Computed values

tetragonal Ni12P5
functional: r2SCAN
number of 3d electrons per nickel atom in filled states: 8.9
band center ε_3d − EF of occupied Ni states: -2.51 eV
number of 3p electrons per phosphorus atom in filled states: 3.8
band center ε_3p − EF of occupied P states: -6.11 eV

Na4ScU3N8 (space group R-3m)
functional: r2SCAN
number of 2p electrons per nitrogen atom in filled states: 3.9
DOS-weighted average of E − E_VBM over occupied N 2p states: -2.97 eV

Au2Cs6ICl3 (space group #12)
functional: r2SCAN+rVV10
number of 5p electrons per cesium atom in filled states: 6.0
DOS-weighted average of E − E_VBM over occupied Cs 5p states: -7.36 eV
number of 5d electrons per gold atom in filled states: 10
DOS-weighted average of E − E_VBM over occupied Au 5d states: -1.05 eV
number of 5p electrons per iodine atom in filled states: 5.7
DOS-weighted average of E − E_VBM over occupied I 5p states: -0.89 eV

olivine-type sodium tetrachlorozincate
functional: r2SCAN
number of 3d electrons per zinc atom in filled states: 10
DOS-weighted average of E − E_VBM over occupied Zn 3d states: -4.57 eV
number of 3p electrons per chlorine atom in filled states: 5.7
DOS-weighted average of E − E_VBM over occupied Cl 3p states: -1.01 eV